Simulation summary

When Ba<sub>2</sub>SrTi<sub>3</sub>O<sub>9</sub> (Cmmm, orthorhombic) (+2% biaxial (001) strain at constant perpendicular cell length) is calculated with r²SCAN, the average of the two in-plane principal stresses (tension taken as positive) is 7.737 GPa.

We ran GGA-PBEsol on tetragonal barium titanate (P4mm, tetragonal) (+3% biaxial (100) strain at constant perpendicular cell length) and found that its average of the two in-plane principal stresses (tension taken as positive) is 7.421 GPa.

When W<sub>2</sub>MoO<sub>9</sub> (Cmmm, orthorhombic) (+2% biaxial (010) strain at constant perpendicular cell length) is calculated with GGA-PBE, the average of the two in-plane principal stresses (tension taken as positive) is 8.731 GPa.

We ran rev-vdW-DF2 on Ge<sub>4</sub>STe<sub>3</sub> (Pm, monoclinic) (+4.5% (010) biaxial strain) and found that its average of the two in-plane principal stresses (tension taken as positive) is 1.464 GPa.

When Ir2ZnB2 (I4/mmm) (-3.6% biaxial strain in the (001) plane, other dimensions held) is calculated with WC (remark: doubtful), the average of the two in-plane principal stresses (tension taken as positive) is -24.40 GPa.

When zinc metasilicate (Ibam, orthorhombic) (+3% biaxial (001) strain at constant perpendicular cell length) is calculated with GGA-PBEsol, the average of the two in-plane principal stresses (tension taken as positive) is 6.586 GPa.

When CsRbSn<sub>2</sub>Br<sub>6</sub> (P4/mmm, tetragonal) (+3% (100) biaxial strain) is calculated with GGA-PBE, the average of the two in-plane principal stresses (tension taken as positive) is 1.204 GPa.

When CsSnBrI2 perovskite (P4/mmm) (+1.5% biaxial strain in the (001) plane, other dimensions held) is calculated with rev-vdW-DF2, the average of the two in-plane principal stresses (tension taken as positive) is 0.633 GPa.